{"formula": "Zn in place of one Si atom in the top plane of the Si-terminated NbSi2(10-12) surface", "xc": "rev-vdW-DF2", "height of Zn above the clean surface's top atoms [Å]": 0.23, "displacement of Zn from the lattice site [Å]": 0.28, "distance from Zn to the nearest Si [Å]": 2.68, "distance from Zn to the nearest Nb [Å]": 2.72, "Bader charge of Zn [e]": -0.10, "largest displacement of a host atom [Å]": 0.08}
{"formula": "Zn in place of one Ta atom 1.3 Å below the Al-terminated Al3Ta(110) surface", "case": "Zn relaxes off the site", "xc": "rev-vdW-DF2", "height of Zn above the clean surface's top atoms [Å]": -0.06, "displacement of Zn from the lattice site [Å]": 1.20, "distance from Zn to the nearest Al [Å]": 2.65, "Bader charge of Zn [e]": -0.53, "largest displacement of a host atom [Å]": 0.19}